LiThB (lithium thorium boride) (P-62m, hexagonal) was studied in r2SCAN, where its lowest principal value of ρe-ph at room temperature from the r2SCAN functional equals 103.80 μΩ·cm, its maximum-to-minimum directional resistivity ratio from the r²SCAN functional equals 1.65, its ρph(77 K) from Ziman's formula with r2SCAN equals 19.27 μΩ·cm, its r2SCAN relative temperature coefficient of the electron-phonon resistivity, d(ln ρ)/dT, at room temperature equals 0.39 % per K, its Drude mean free time of electrons at room temperature from the r2SCAN functional equals 12.3 fs and its r2SCAN plasma frequency equals 1.68 eV.

AgLuS2 (silver lutetium sulfide) (I41md, tetragonal) was studied in HSE06, where its calculated band gap equals 1.90 eV.

Within r2SCAN+rVV10, BiSbIBr (C2/m, monoclinic) is found to have a density ρ of 5.99 g/cm^3, an energy above the lowest-energy combination of other phases of 33 meV atom⁻¹ and a cohesive energy of 2.48 eV atom⁻¹.

lithium trifluoroberyllate (R-3, rhombohedral) was studied in r2SCAN+rVV10, where its formation enthalpy equals -3.35 eV atom⁻¹. Experimentally, LiBeF3 (phase not stated) has a formation enthalpy of -394.8 kcal/mol (298 K).

Within r2SCAN+rVV10, K2TlTe6 (potassium thallium telluride) (Imm2, orthorhombic) is found to have a net magnetization of 0.00 μB/atom.

Within r2SCAN+rVV10, CaPb2TeO6 (P21/c, monoclinic) is found to have a density ρ of 7.96 g/cm^3, an energy above the lowest-energy combination of other phases of 7 meV atom⁻¹ and a cohesive energy of 4.59 eV atom⁻¹. In experiments on CaPb2TeO6 (monoclinic), the density is 7.888 g/cm³ (X-ray density).

NaCl-type thorium(IV) carbide was studied in vdW-DF3-opt2, where its formation enthalpy equals -0.36 eV atom⁻¹. Experimentally, it has a formation enthalpy of -123.8 kJ/mol (face-centred cubic, 298 K).

CsNaZrF6 (cesium sodium zirconium fluoride) (F-43m, cubic) was studied in r2SCAN, where its Debye average elastic wave velocity (vm) equals 2.24 km s⁻¹, its highest acoustic velocity v_max over all propagation directions equals 3.72 km s⁻¹, its min. single-crystal sound speed (all directions) equals 2.00 km s⁻¹, its acoustic impedance Z (polycrystal) equals 13.2 MRayl and its Cahill minimum thermal conductivity κ_min at room temperature equals 0.58 W/m·K.

Within r2SCAN, lithium hexafluorophosphate (R-3, rhombohedral) is found to have an optical dielectric constant of 1.92.

Be3B2C4N4 (C2) was studied in r2SCAN, of the electrons alone, at long wavelengths, where its optical birefringence equals 0.634 and its index of refraction (n) equals 2.232.

Within r2SCAN+rVV10, BaCa2Bi2 intermetallic (P-3m1, trigonal) is found to have a net magnetization of 0.00 μB/atom.

LiWO3 (lithium tungsten oxide) (R3c, rhombohedral) (wavelength: 633, thickness: 200) was studied in PBEsol, where its yellowness (b*) equals 49, its chroma √(a*² + b*²) equals 57, its total solar absorptance of a smooth, flat surface equals 44 %, its visible light transmittance of a film 200 nm thick equals 15 %, its energy width of the hyperbolic regime equals 0.07 eV and its polarised reflectance contrast ΔR at 633 nm equals 34 points.